Computed values

compound  symmetry  system  method  remark  interaction energy of the pair (negative for attraction) [eV]
Ni5SbGe2S8  I-4m2  far pair  PBEsol  doubtful  -0.124